compound; space group; system; method; remark; result
Ni2AlP; P21/c; (010) surface, 8.2 Å film; DFT-LDA; doubtful: it includes the strain energy of another functional's geometry; surface energy per unit area 1.9 J/m²
rhombohedral AuCuF6; R-3; -; DFT (PBEsol); -; "elastic constant C44 26.38 GPa; Hill-averaged Poisson ratio 0.212; polycrystalline longitudinal sound velocity 3.051 km/s; transverse sound velocity v_t of the polycrystalline aggregate 1.844 km/s; Debye temperature from elastic constants 252.3 K"